First-principles data

With PBEsol ΔSCF on r2SCAN+rVV10 geometries, we obtain for a surface Cu atom (bonded to 9 Cu, and to Sb of the adsorbate; level with the adsorbate-free surface's top heavy atom; one of 3 alike) beside intact adsorbed SbMe3 on bare Cu(111) (coverage 1.14 per nm²) (remark: its lab check passed, but had no case like this) a binding energy of the Cu 2p3/2 photoemission line (zero at the Fermi level, calibrated using one measured line) of 932.84 eV and a Cu 2p3/2 binding energy shift relative to the substrate peak of 0.03 eV.
With r2SCAN on r2SCAN+rVV10 geometries, we obtain for a surface N atom (bonded to 2 H and Si, and to Hf of the adsorbate; 0.1 Å above the adsorbate-free surface's top heavy atom) beside the adsorbed product of the step N-Hf(NEtMe)3* + NH3 → N-Hf(NH2)(NEtMe)2* + HNEtMe (earlier: Hf(NEtMe)4 binds at N-H and loses NEtMe as HNEtMe) on Si3N4(0001) (β phase, NH2: 6.0 nm⁻², NH: 6.0 nm⁻²) (coverage 0.67 per nm²) (remark: the product may have lower forms) a Bader charge on N in the ground state of -1.61 e and a net Bader charge of the core-ionized nitrogen atom, core-hole charge included of -1.44 e.
Calculations on Sn at the Hf position in monoclinic hafnium oxide in No. 14 (charge -2, no free-carrier scattering, 1e20 defects/cm³, averaged over directions) with r2SCAN + T-matrix and Boltzmann transport (remark: this method missed its lab check on dopants that give free carriers; the defect's scattering is probably a little low; the host's anharmonic force constants fit less well than usual) yield a phonon thermal conductivity at 300 K with defect-induced force-constant changes but no mass difference of 10.3 W/m-K.
Calculations on the reaction 3 RhCl(PF3)2(g) + 11 SiH2I2(g) → Rh3Si4(s) + 11/2 SiI4(g) + 6 PF3(g) + 3/2 SiCl2(g) + 11 H2(g) with RPBE//rev-vdW-DF2 (remark: this method missed its lab check, putting depositions too far uphill) yield a ΔE_rxn (electronic) of -3.97 eV, a ΔG_rxn (200 °C, each gas at 1 bar) of -9.56 eV, a ΔG_rxn (300 °C, each gas at 1 bar) of -10.57 eV and a ΔG_rxn (400 °C, each gas at 1 bar) of -11.59 eV.
With r2SCAN-D4//ωB97X-D3(BJ), we obtain for the gas-phase dissociation InMe2(NSi2H6) → InMe2 + NSi2H6 (remark: not checked against measurements) a dissociation energy at 0 K of 3.42 eV.
Calculations on a surface Al atom (bonded to 3 O, and to Cl of the adsorbate; 0.4 Å above the adsorbate-free surface's top heavy atom) beside reacted BCl3 (split into BCl2 (on Al and O) and Cl (on Al)) on bare, unpassivated (0001) surface of the α polymorph of Al2O3 (coverage 0.73 per nm²) with r2SCAN ΔSCF on r2SCAN+rVV10 geometries (remark: its lab check passed, but had no case like this; its calibration, in a metal, may not carry over; other products may be lower) yield an Al 2p3/2 core-level binding energy (CLBE, from the surface's pre-adsorption vacuum level, aligned to one measured peak) of 79.47 eV.
With r²SCAN, we obtain for an O atom (bonded to 3 Ga; 2.55 Å from the defect) at interstitial H (charge -1; as H on metal; nearest metals Ga at 1.6 Å, Ga at 2.5 Å, Ga at 2.8 Å, Ga at 3.0 Å and Ga at 3.3 Å) in amorphous Ga-Zn-O with Ga:Zn = 5:1 (remark: not checked against measurements; a learned potential made the glass; usually not the lowest form at this charge; without the cell's charged background, about 0.2 eV higher per unit of positive charge; with the core hole its sign may differ) an O 1s BE shift (initial state only) vs. mean O BE of the defect-free film of -0.14 eV and an initial-state chemical shift of the O 1s XPS binding energy from the same atom's defect-free value of 0.08 eV.
Calculations on an O atom (bonded to 3 In; to 3 In and 1 Zn without the defect; 2.36 Å from the defect) at an O vacancy (charge +2; the missing O was bonded to 3 In and 1 Ga; nearest metals In at 2.2 Å, Ga at 2.2 Å, In at 2.4 Å, In at 2.7 Å and Zn at 3.0 Å) in amorphous In-Ga-Zn oxide (In:Ga:Zn = 4:1:1) with HSE06 on r2SCAN geometries (remark: such values missed their lab check; a learned potential made the glass; includes a lasting rearrangement of the glass) yield a ¹⁷O NMR quadrupolar coupling parameter C_Q of 5.88 MHz.
Calculations on an O atom (bonded to 1 In, 1 Ga and 2 Zn at 1.88 to 2.28 Å) in amorphous In-Ga-Zn oxide (In:Ga:Zn = 1:1:2) (defect-free, quenched sample 2) with HSE06 on r2SCAN geometries (remark: such values missed their lab check; a learned potential made the glass) yield a ¹⁷O NMR quadrupolar coupling parameter C_Q of -3.83 MHz.
Calculations on AlMeCl2 adsorbed on bare CoSi2(111), ending in a Si-Co-Si trilayer (coverage 0.91 per nm², reacted: split into AlCl2 (on Co) and CH3 (on Si), 1 Al-C bond opened) with rev-vdW-DF2 (remark: not checked against measurements; counts from the monomer, though the vapour can be largely dimers; other products may be lower) yield a reactive chemisorption energy, gas-phase reference (negative = exothermic) of -1.89 eV.
Calculations on an isolated Sc⁰–Kr⁰ atom pair (lowest electronic state found, relative to the separate atoms) with scalar-relativistic Hartree-Fock (remark: not checked against measurements) yield an interatomic potential energy U(r) at r = 0.6 Å of 769.7 eV, an interatomic potential energy U(r) at r = 0.7 Å of 483.6 eV, an interatomic potential energy U(r) at r = 0.8 Å of 317.6 eV, an interatomic potential energy U(r) at r = 0.9 Å of 210.1 eV, an interatomic potential energy U(r) at r = 1 Å of 139.4 eV and an interatomic potential energy U(r) at r = 1.1 Å of 96.36 eV.
With transition-state theory with Eckart tunneling on r2SCAN-D4//ωB97X-D3(BJ), we obtain for the gas-phase abstraction Ru(EtCp)2 + CH3 → Ru(cyclo[C(CH2CH2)CHCHCHCH])(EtCp) + CH4 (remark: not checked against measurements) a log10 k at 100 °C (high-pressure limit, k in cm³ molecule⁻¹ s⁻¹) of -18.0, a log10 k at 200 °C (high-pressure limit, k in cm³ molecule⁻¹ s⁻¹) of -17.2, a log10 k at 300 °C (high-pressure limit, k in cm³ molecule⁻¹ s⁻¹) of -16.5 and a log10 k at 400 °C (high-pressure limit, k in cm³ molecule⁻¹ s⁻¹) of -15.9.
With RPBE, we obtain for fluorine incorporated interstitially at the coincidence phase boundary between (111)-oriented Al3Sc and Ti-terminated, (111)-oriented TiN (one solute atom per 0.87 nm², matched at 1:4 surface cells, rotated by 0°, TiN strained by -3.4% and -3.4%) (remark: the same calculation in r2SCAN missed its lab check; an idealized interface, with no sites tried inside the TiN; the conductor would break within itself first) a Rice-Wang change in work of separation per solute atom, solute on the TiN fracture surface (negative if embrittling) of -2.79 eV.
Calculations on N(CH3)4⁺-assisted Ge–Si cleavage by aqueous OH⁻ in the GeH2(SiH3)-SiH3 model of SiGe (3 further explicit waters, etchant at 1 mol/L, its parts already together, direct path with no adduct) with LC-ωPBE-D3(BJ)/SMD//B3LYP-D4 (remark: this method missed its lab check; ωB97M-V's barriers for Ge and SiGe are far above those from measured etch rates) yield a maximum Gibbs energy rise from the reactants or any minimum to a later transition state at 25 °C of 123.2 kJ/mol and a decadic logarithm of the Eyring–Polanyi rate per bond in s⁻¹ at 25 °C with the pre-formed etchant complex at 1 mol dm⁻³ of -8.8.
With ωB97M-V//r2SCAN+rVV10, we obtain for tetrakis(ethylmethylamido)hafnium adsorbed on a full inhibitor layer of bis(dimethylamino)dimethylsilane (bound by SiMe2(NMe2)2 + H* → SiC4H12N* + C2H7N; 2.1 per nm²), less one molecule per cell, on amorphous SiO2 with 4.1 OH per nm² (1.45 nm² cell) (remark: not checked against measurements; one patch of a glass that a learned potential made; the reference layer relaxed to a lower form; the slab has a lower form) a ΔE_ads for the molecularly adsorbed state (negative = stable) of -1.00 eV.
With detailed balance with unit sticking on r2SCAN+rVV10//rev-vdW-DF2, we obtain for SiF3CH3(ads) on W(110) (remark: the same calculation in rev-vdW-DF2 missed its lab check on binding energies) a log10 of the desorption rate constant in s⁻¹ at 200 °C of 11.3, a log10 of the desorption rate constant in s⁻¹ at 300 °C of 11.9 and a log10 of the desorption rate constant in s⁻¹ at 400 °C of 12.3.